DFT results

Formula & Space group & Method & Heat of formation [eV per atom] \\
\hline
ReB4 (rhenium tetraboride) & P63/mmc & HSEsol & -0.24 \\